DFT results

surface reaction Si2H6_ads → SiH3SiH2_ads + H_ads on Mo(110) with 2.7 × 10¹⁴ cm⁻² of preadsorbed N(CH3)2, supercell area of 1.12 nm²; r2SCAN+rVV10//rev-vdW-DF2 (remark: the same calculation in rev-vdW-DF2 missed its lab check on clean surfaces' barriers; no saddle was found on the path; a reactant or product has no intact minimum; further bonds break past the saddle); maximum energy along the proposed reaction path, relative to the gas-phase reactant -0.24 eV
SiH2F2* → SiHF2* + H* on Ir(111); rev-vdW-DF2 (remark: this method missed its lab check; it probably has a faster way to split; no saddle, as the path falls straight to the products; a reactant or product has no intact minimum); maximum energy along the proposed reaction path, relative to the gas-phase reactant -1.27 eV